## monoclinic ZrTi2S6 (#12)
derived from perturbation theory for the dielectric response (r2SCAN) results
maximum refractive index n over all polarization directions: 3.92
maximum principal value of the zirconium Born effective charge tensor: 9.37 e

## BiSnSe2Br (C2/m)
derived from perturbation theory for the dielectric response (r2SCAN) results
maximum refractive index n over all polarization directions: 3.99
mean Born dynamical charge on Bi: 5.27 e